Calculated properties

PBE gives the (100) surface of ThSe (space group Fm-3m) a surface energy of 0.69 J/m^2.
r2SCAN gives a (001) slab of Rh7Ac3Li2 (space group No. 8) (another cut) a surface energy of 1.13 J/m^2.
PBEsol gives GaP on Si at +1% strain, anion first a strain magnitude in the barrier of 0.926 %.
r2SCAN predicts that Mo5SiB2 (space group I4/mcm) has a ρ_calc of 8.74 g/cm3, an E_hull (compound itself excluded from the hull) of 3 meV/atom, an atomization energy per atom of 6.07 eV atom⁻¹ and a total DOS at the Fermi energy of 0.57 per eV per atom. In the lab, it shows a density of 8.81 g/cm³ (T2).
r2SCAN gives Cs2HgF4 (space group I4/mmm) a magnetic moment per atom of 0.00 μ_B/atom.
PBE predicts that La3CsSbTe (space group No. 139) has a ρ_calc of 4.99 g/cm3, an E_hull (compound itself excluded from the hull) of 48 meV/atom, an atomization energy per atom of 4.02 eV atom⁻¹ and a total DOS at the Fermi energy of 0.88 per eV per atom.
r2SCAN predicts that Ni2Pr2Ca (space group No. 127) has a ρ_calc of 5.98 g/cm3, an E_hull (compound itself excluded from the hull) of 72 meV/atom and a total DOS at the Fermi energy of 0.85 per eV per atom.
HSE06 predicts that InLuSrO4 (space group No. 62) has a computed direct band gap of 4.71 eV.
r2SCAN+rVV10 predicts that a (100) slab of PbP2O7 (space group No. 4) has an ionization potential (semilocal DFT) of 9.00 eV and a semilocal EA of 6.33 eV.
r2SCAN predicts that Nb2CuNaO6 (space group No. 12) has a magnetic moment per atom of 0.00 μ_B/atom.
r2SCAN+rVV10 predicts that BiCa2I (space group No. 194) has a computed E_gap of 1.33 eV.
r2SCAN gives Cd2EuP2 (space group No. 164) a ρ_calc of 6.29 g/cm3, an E_hull (compound itself excluded from the hull) of -82 meV/atom, an atomization energy per atom of 2.98 eV atom⁻¹ and a total DOS at the Fermi energy of 0.02 per eV per atom.
r2SCAN predicts that NbDyRa2O6 (space group No. 225) has a formation energy per atom of -3.35 eV atom⁻¹.
r2SCAN predicts that AuCu6Rh (space group No. 71) has a ρ_calc of 11.17 g/cm3, an E_hull (compound itself excluded from the hull) of 36 meV/atom, an atomization energy per atom of 4.01 eV atom⁻¹ and a total DOS at the Fermi energy of 0.36 per eV per atom.
PBEsol predicts that GaTi2C MAX phase has a magnetic moment per atom of 0.00 μ_B/atom.
r2SCAN predicts that tantalum oxide phosphate (TaO(PO4)) (space group No. 15) has a formation energy per atom of -2.79 eV atom⁻¹.